At the one-shot HSE06 on r2SCAN+rVV10 orbitals and geometries level, a free-standing (10-10) film of 6 cation layers cut from wurtzite (P63mc) ZnO (2×1 cell, with 2 H2O taken up on each face per 34 Å² cell) (remark: not checked against measurements) shows an energy relative to the bulk wurtzite (P63mc) phase and free H2O at 0 K of -34.9 meV per cation.
At the r2SCAN on r2SCAN+rVV10 geometries level, a (112̄0) slab in vacuum with 10 cation layers cleaved from bulk wurtzite AlN (space group P6_3mc) (H₂O coverage of 4 per 27 Å² on each side) (remark: not checked against measurements) shows an energy relative to the bulk wurtzite (P63mc) phase and free H2O at 0 K of -389.5 meV per cation.